DFT results

Li2BaPH (Cmcm); GW (G0W0 from HSE06); calculated Eg 2.44 eV